Computed values

Task: estimate the r²SCAN result for one F atom replacing one O atom in amorphous In-Ga oxide (In:Ga atomic ratio 1:2) (on a threefold O site with Ga (1.94, 1.97 Å) and In (2.19 Å) neighbors in the defect-free host, Fermi energy at the conduction band edge, with respect to ½F<sub>2</sub> and ½O<sub>2</sub>) (remark: a learned potential made the glass; not checked against measurements; one site in one model; includes a lasting rearrangement of the glass).
Answer: energy of formation for charge state -1 0.78 eV

Q: What does ωB97X-D3(BJ) give for gaseous Ta(O)H2⁻ (singlet, anion of: dihydridooxotantalum) (remark: a ground state's spin is unsure)?
A: The harmonic frequency ω_1 (of 6 modes, lowest first) is 218 cm^-1, the harmonic frequency ω_2 (of 6 modes, lowest first) is 500 cm^-1, the harmonic frequency ω_3 (of 6 modes, lowest first) is 585 cm^-1, the harmonic frequency ω_4 (of 6 modes, lowest first) is 970 cm^-1, the harmonic frequency ω_5 (of 6 modes, lowest first) is 1540 cm^-1 and the harmonic frequency ω_6 (of 6 modes, lowest first) is 1602 cm^-1.

Q: What does HSE06-D3(BJ)//r2SCAN+rVV10 give for the reaction N-Hf(C5H5)(NMe2)2* + NH3 + NH3 → N-Hf(C5H5)(NH2)(NMe2)* + HNMe2 + NH3 (co-reactant's ligand exchange; following N-H* + HfCp(NMe2)3 → N-Hf(C5H5)(NMe2)2* + HNMe2; the grafted Hf is bonded to one NH of the surface) on β-Si<sub>3</sub>N<sub>4</sub>(0001) bearing 6.0 NH<sub>2</sub> groups and 6.0 NH groups per nm² (slab model with a 1.50 nm² lateral cell) (remark: not checked against measurements)?
A: The co-adsorption energy of both molecules before reaction, negative if bound is -0.78 eV, the reaction energy from separated reactants to separated products is 0.08 eV, the reaction energy from separated reactants to separated products, best site found is -0.18 eV, the energy change from separated reactants to products still adsorbed on the surface is -0.29 eV and the combined desorption energy of both gas-phase products is 0.37 eV.

Task: estimate the transition-state theory on r2SCAN+rVV10 result for the reaction Ru(PhEt)(Et-chd) → Ru(PhEt)* + Et-chd* (Ru(PhEt)(Et-chd) = (1-ethyl-1,4-cyclohexadiene)(ethylbenzene)ruthenium) at a full inhibitor layer of pyridine (bound by pyridine → pyridine*; 2.5 per nm²) on Ru(0001) (clean surface) (1.57 nm² periodic slab, gas held at 10 Pa) (remark: not checked against measurements; from a constrained structure, not a true saddle; the inhibitors move aside, over an unknown barrier; with estimated vibrations).
Answer: log10(ν / s⁻¹) of the reaction out of the adsorbed state at 250 °C 15.0 and decadic logarithm of the rate coefficient in s⁻¹ for reaction out of the adsorbed state at 250 °C -32.2

Task: estimate the r2SCAN+rVV10 result for initially bare monoclinic ZrO2(-111), after adsorbing 6.8 HF per nm² (1.33 nm² cell) (remark: a rebuilt layer, which a real surface needn't reach).
Answer: E<sub>vac</sub>(modified) − E<sub>vac</sub>(unmodified), each relative to the potential deep in the slab 0.57 eV

Task: estimate the HSE06 on r2SCAN geometries result for an O atom (bonded to 4 In; 3.95 Å from the defect) at an O vacancy (charge 0; the missing O was bonded to 2 In and 2 Zn; nearest metals In at 1.7 Å, Zn at 1.9 Å, In at 2.1 Å, Zn at 2.1 Å and Ga at 3.4 Å) in low-density amorphous InGaZnO<sub>4</sub> (5.24 g/cm³) (remark: such values missed their lab check; a learned potential made the glass).
Answer: C_Q(¹⁷O) -2.38 MHz

Task: estimate the DLPNO-CCSD(T)/CBS//B3LYP-D4 plus ωB97M-V/SMD solvation result for the Si(OH)<sub>3</sub>-SiH<sub>3</sub> + HO<sub>2</sub>⁻ reaction in water (Si–Si bond oxidation, silicon cluster model) (additional explicit waters: none, etchant: 1 mol/L, oxidation mechanism: stepwise) (remark: this method missed its lab check; the change with temperature is unreliable; with so few waters the separated reactants lie too high, so the etchant seems too reactive).
Answer: log₁₀(k<sub>TST</sub>/s⁻¹) per bond (80 °C, [etchant] = 1 M) 7.6

Q: What does DD-PBE0 + transition-state theory with r2SCAN prefactors give for an O vacancy in amorphous In-Ga-Zn oxide (In:Ga:Zn = 4:1:1) (mean over sites) (remark: a learned potential made the glass; not checked against measurements)?
A: The order of magnitude (log10) of the per-second rate of the vacancy's lowest-barrier move at 100 °C, charge state +2 is 5.2, the order of magnitude (log10) of the per-second rate of the vacancy's lowest-barrier move at 250 °C, charge state +2 is 7.4 and the order of magnitude (log10) of the per-second rate of the vacancy's lowest-barrier move at 400 °C, charge state +2 is 8.7.

Q: What does r2SCAN+rVV10 give for one Xe atom in methylated silica glass (SiCOH) with equal numbers of methyl groups and Si atoms (simulation cell Si<sub>22</sub>C<sub>22</sub>O<sub>33</sub>H<sub>66</sub>) (site of lowest insertion energy in one supercell, nearest atom of the unperturbed glass 2.01 Å from its center, tightest contact Xe–H 2.94 Å, thermal motion neglected) (remark: the glass is a bond-switching model)?
A: The maximum guest harmonic frequency in the frozen-host approximation is 60 cm^-1, the 2nd highest guest harmonic frequency in the frozen-host approximation is 50 cm^-1 and the 3rd highest harmonic frequency of the guest (host atoms fixed) is 30 cm^-1.

Q: What does r²SCAN give for an O atom (bonded to 1 In, 1 Ga and 2 Zn; 2.93 Å from the defect) at an O vacancy holding one H (charge +1; as H on metal; the missing O was bonded to 1 In, 1 Ga and 1 Zn; nearest metals Zn at 1.7 Å, Ga at 2.0 Å, In at 2.6 Å, Ga at 3.1 Å and Ga at 3.2 Å) in amorphous In-Ga-Zn oxide (In:Ga:Zn = 1:3:2) (remark: such values missed their lab check; a learned potential made the glass)?
A: The C_Q(¹⁷O) is -2.40 MHz and the electric field gradient asymmetry parameter is 0.75.

Q: What does ωB97M-V//ωB97X-D3(BJ) give for the formation of the IrOI<sub>2</sub>⁺/O⁻ ion pair in electron collisions with free IrO<sub>2</sub>I<sub>2</sub> molecules (remark: not checked against measurements; a ground state's spin is unsure)?
A: The 0 K thermochemical threshold energy is 10.83 eV.

Task: estimate the r²SCAN result for cleavage on the (112) plane of MoSi2 (space group I4/mmm) (C11b structure, cut between atomic planes 0.67 Å apart, with Si outermost on both sides).
Answer: rigid decohesion energy at an opening of 1.05 Å 3.570 J/m2, rigid decohesion energy at an opening of 1.4 Å 4.502 J/m2, rigid decohesion energy at an opening of 1.9 Å 5.123 J/m2, rigid decohesion energy at an opening of 2.6 Å 5.434 J/m2, rigid decohesion energy at an opening of 3.6 Å 5.578 J/m2 and energy per unit area to pull the two halves far apart without relaxation 5.639 J/m2